According to r2SCAN, YPt$_5$Ge (space group No. 123) has a mean Bader atomic volume of yttrium of 12.1 Å³, a mean Bader atomic volume of platinum of 19.1 Å³ and a mean Bader atomic volume of germanium of 11.1 Å³. According to r2SCAN, PdIn$_6$Sn$_2$ (space group No. 38) has a mean Bader atomic volume of palladium of 21.2 Å³, a mean Bader atomic volume of indium of 24.0 Å³ and a mean Bader atomic volume of tin of 29.4 Å³. At the r2SCAN level, La$_5$Pb$_3$Se (space group No. 193) shows a mean Bader atomic volume of lanthanum of 26.2 Å³, a mean Bader atomic volume of lead of 45.3 Å³ and a mean Bader atomic volume of selenium of 29.0 Å³. According to r2SCAN, Sc$_2$PdSi$_3$ (space group No. 191) has a mean Bader atomic volume of scandium of 11.4 Å³, a mean Bader atomic volume of palladium of 23.0 Å³ and a mean Bader atomic volume of silicon of 19.1 Å³. According to r2SCAN, Mg2NCl (space group R-3m) has a mean Bader atomic volume of magnesium of 5.3 Å³, a mean Bader atomic volume of nitrogen of 20.1 Å³ and a mean Bader atomic volume of chlorine of 25.1 Å³. At the r2SCAN level, BaAg$_2$In$_2$ (space group No. 139) shows a mean Bader atomic volume of barium of 28.9 Å³, a mean Bader atomic volume of silver of 26.1 Å³ and a mean Bader atomic volume of indium of 27.8 Å³. According to r2SCAN, YAu$_2$Sn$_2$ (space group No. 11) has a mean Bader atomic volume of yttrium of 16.5 Å³, a mean Bader atomic volume of gold of 26.5 Å³ and a mean Bader atomic volume of tin of 25.9 Å³. According to r2SCAN+rVV10, La$_3$SbP (space group No. 62) has a mean Bader atomic volume of lanthanum of 26.6 Å³, a mean Bader atomic volume of antimony of 42.9 Å³ and a mean Bader atomic volume of phosphorus of 30.5 Å³. At the r2SCAN+rVV10 level, Rb$_2$NaZn$_2$H$_5$C$_4$O$_{14}$ (space group No. 14) shows a mean Bader atomic volume of rubidium of 24.0 Å³, a mean Bader atomic volume of sodium of 8.3 Å³, a mean Bader atomic volume of zinc of 9.8 Å³, a mean Bader atomic volume of hydrogen of 1.4 Å³, a mean Bader atomic volume of carbon of 3.1 Å³ and a mean Bader atomic volume of oxygen of 14.9 Å³. At the r2SCAN+rVV10 level, RbAg$_2$HfBr$_8$ (space group No. 2) shows a mean Bader atomic volume of rubidium of 29.4 Å³, a mean Bader atomic volume of silver of 20.5 Å³, a mean Bader atomic volume of hafnium of 12.4 Å³ and a mean Bader atomic volume of bromine of 35.4 Å³. According to r2SCAN, Fe$_2$CoCuN (space group No. 123) has a mean Bader atomic volume of iron of 10.5 Å³, a mean Bader atomic volume of cobalt of 10.9 Å³, a mean Bader atomic volume of copper of 13.4 Å³ and a mean Bader atomic volume of nitrogen of 8.2 Å³. At the r2SCAN level, Ca$_2$Cu$_2$Au (space group No. 12) shows a mean Bader atomic volume of calcium of 15.0 Å³, a mean Bader atomic volume of copper of 24.4 Å³ and a mean Bader atomic volume of gold of 29.5 Å³. According to r2SCAN+U+rVV10, CdCl2-type NiCl2 (space group R-3m) has a mean Bader atomic volume of nickel of 9.9 Å³ and a mean Bader atomic volume of chlorine of 24.9 Å³. At the r2SCAN level, BaCa3Zn2 (space group P4mm) shows a mean Bader atomic volume of barium of 36.8 Å³, a mean Bader atomic volume of calcium of 22.4 Å³ and a mean Bader atomic volume of zinc of 47.3 Å³. At the r2SCAN level, Sr$_2$Pt$_4$In$_3$ (space group No. 64) shows a mean Bader atomic volume of strontium of 17.9 Å³, a mean Bader atomic volume of platinum of 25.6 Å³ and a mean Bader atomic volume of indium of 18.7 Å³. At the r2SCAN level, Pt5Cu3 (space group R-3m) shows a mean Bader atomic volume of platinum of 16.1 Å³ and a mean Bader atomic volume of copper of 10.7 Å³. At the r2SCAN level, Sc$_4$GaGeN (space group No. 63) shows a mean Bader atomic volume of scandium of 11.7 Å³, a mean Bader atomic volume of gallium of 34.3 Å³, a mean Bader atomic volume of germanium of 34.7 Å³ and a mean Bader atomic volume of nitrogen of 13.5 Å³. At the r2SCAN level, strontium lanthanum gallate (space group No. 63) shows a mean Bader atomic volume of strontium of 15.7 Å³, a mean Bader atomic volume of lanthanum of 18.2 Å³, a mean Bader atomic volume of gallium of 6.7 Å³ and a mean Bader atomic volume of oxygen of 13.2 Å³. At the r2SCAN level, Ce2CoTiS5 (space group Cmc21) shows a mean Bader atomic volume of cerium of 19.4 Å³, a mean Bader atomic volume of cobalt of 11.9 Å³, a mean Bader atomic volume of titanium of 10.2 Å³ and a mean Bader atomic volume of sulfur of 23.9 Å³. According to r2SCAN+rVV10, Cu$_3$HfTe$_4$ (space group No. 215) has a mean Bader atomic volume of copper of 16.5 Å³, a mean Bader atomic volume of hafnium of 15.0 Å³ and a mean Bader atomic volume of tellurium of 35.6 Å³. According to r2SCAN, Na2BaCd2Sn2 (space group R-3m) has a mean Bader atomic volume of sodium of 11.1 Å³, a mean Bader atomic volume of barium of 30.6 Å³, a mean Bader atomic volume of cadmium of 32.9 Å³ and a mean Bader atomic volume of tin of 45.9 Å³. At the r2SCAN level, Mg$_2$Ni$_{12}$P$_7$ (space group No. 147) shows a mean Bader atomic volume of magnesium of 5.5 Å³, a mean Bader atomic volume of nickel of 10.9 Å³ and a mean Bader atomic volume of phosphorus of 15.3 Å³. According to r2SCAN, BiCoS (space group No. 198) has a mean Bader atomic volume of bismuth of 22.1 Å³, a mean Bader atomic volume of cobalt of 11.8 Å³ and a mean Bader atomic volume of sulfur of 19.0 Å³. According to r2SCAN, Ba2Mg(OH)6 (space group P21/c) has a mean Bader atomic volume of barium of 23.0 Å³, a mean Bader atomic volume of magnesium of 4.7 Å³, a mean Bader atomic volume of oxygen of 15.4 Å³ and a mean Bader atomic volume of hydrogen of 2.2 Å³.